Calculated properties

formula & symmetry & system & theory & remark & result \\
\hline
PtZnF$_6$ & R$\bar{3}$ & Pt-on-Zn antisite defect (PtZn) & r2SCAN with HSE06 band edges & further charges may be stable & (1+/2+) thermodynamic transition level above the valence band edge 0.97 eV; (1+/2+) thermodynamic transition level below the conduction band edge 3.39 eV; (0/1+) thermodynamic transition level above the valence band edge 2.08 eV; (0/1+) thermodynamic transition level below the conduction band edge 2.28 eV \\
HfZn$_2$O$_4$(20$\bar{1}$) & C2/m & terminated by O over Zn & r²SCAN & - & outward displacement of the outermost O atoms relative to the slab centre 0.13 Å \\
Bi$_3$Ba$_7$O$_2$(001) & I4/mmm & terminated by BaBi over Ba$_2$O & r2SCAN+rVV10 & - & workfunction 2.74 eV \\
Hg2GeSiAs4 & I-4 & Ge on Hg's site, site 2a at 0 0 0 & HSE06 & further charges may be stable & (1+/2+) thermodynamic transition level above the valence band edge 0.09 eV; (1+/2+) thermodynamic transition level below the conduction band edge 0.00 eV; (0/1+) thermodynamic transition level above the valence band edge 0.09 eV; (0/1+) thermodynamic transition level below the conduction band edge 0.00 eV \\
Bi$_2$Pd$_2$Cs & C2/m & paired Bi-on-Pd and Pd-on-Bi antisites, charge: 0 & r2SCAN+rVV10 & - & formation energy of a close antisite pair 1.71 eV \\
tetragonal rutile SnO$_2$ & - & vacancy–vacancy complex (VO–VSn) & HSE06 & the host may rearrange around v_O–v_Sn(+1); v_O–v_Sn can rearrange into a lower defect & M$_{tot}$ (q = +1) 1 μ_B \\
monoclinic HfO2 & P21/c & Sn on Hf's site next to Ta on Hf's site & r²SCAN & - & metastable (0/1+) thermodynamic transition level above the valence band edge 3.74 eV; metastable (1−/0) thermodynamic transition level above the valence band edge 3.38 eV \\
In4AsP3 & Amm2 & (010) surface, ending in In2P2 over In2AsP, from the bulk band edges & r2SCAN+rVV10 & - & CBM depth below vacuum 4.51 eV \\